Calculated properties

| formula | space group | method | Hill shear modulus [GPa] | Hill Young's modulus E_H [GPa] | maximum zone-centre phonon frequency ω_max of the modelled cell [cm^-1] | relative energy vs. I-4m2 ordering [meV per atom] |
|---|---|---|---|---|---|---|
| In₃P₂Sb | C222, orthorhombic | PET-OMAD-S (machine-learned potential) | 25.43 | 66.05 | 308.8 | 0.849 |